Calculated properties

compound  space group  case  functional  remark  result
Hf2ZrRhAu2Al3  Amm2  Ti substituting for Zr, 1 in 4  r2SCAN+D3(BJ)-ATM  -  density of states within about 0.4 eV of the Fermi energy 0.476 states/eV per atom
monoclinic InGa₇N₇As  Pm, No. 6  neutral nitrogen-site vacancy (site 6 of 7), 32-atom supercell  r2SCAN+SOC  -  density of states within about 0.4 eV of the Fermi energy 0.082 states/eV per atom
tetragonal Hf₂TaSi₂ (100)  P4/mbm, No. 127  10.2 Å thick  r2SCAN+rVV10  -  density of states within about 0.2 eV of the Fermi energy 0.661 states/eV per atom
tetragonal Ni₅Ga₂Sb  I4/mmm, No. 139  neutral gallium-on-antimony antisite, 32-atom simulation cell, with respect to the elemental phases  r²SCAN  -  defect formation energy -0.51 eV
triclinic Pt₅Se₇Te₃  P1, No. 1  substitutional phosphorus impurity at the tellurium site (site 3 of 3), 1 out of 6  rVV10  -  substitution energy 0.21 eV
triclinic Mg₂Al₃GaS₄Se₄  P1, No. 1  -  PET-OMAD-S (machine-learned potential)  -  bulk modulus 38 GPa
cubic TiNiCuAl (110)  F-43m, No. 216  6.2 Å thick  PBEsol  -  surface energy γ 2.09 J m⁻²
Sr3Ag8In3  C2/m  neutral Sr vacancy (17-fold site), 28-atom cell, from the pure elements  HSE06  doubtful: it includes the strain energy of another functional's geometry  defect formation energy 2.61 eV
tetragonal Ni₃Cu (110)  P4/mmm, No. 123  5.2 Å thick  r²SCAN  -  density of states within about 0.2 eV of the Fermi energy 1.147 states/eV per atom; spin polarisation of the electronic states near the Fermi level -72.88 %; max. atomic spin moment m_s 0.862 Bohr magnetons
orthorhombic KTl₂AgH₄  Imm2, No. 44  -  HSE06  -  formation energy per atom 0.16 eV per atom
cubic MgYHgTl (110)  F-43m, No. 216  12.7 Å thick  SevenNet-0 (machine-learned potential)  -  surface energy γ 0.50 J m⁻²
tetragonal PtNi₈ (100)  I4/mmm, No. 139  15.0 Å thick  HSE06  doubtful: the cells may be in different spin or electronic states, so their differences needn't come from the stated change  density of states within about 0.2 eV of the Fermi energy 0.207 states/eV per atom; spin polarisation of the electronic states near the Fermi level -3.10 %; max. atomic spin moment m_s 1.191 Bohr magnetons